Simulation summary

Within vdW-DF-cx, NaYRuH6 (space group F-43m) is found to have a volume of 9.4 Å³ per atom.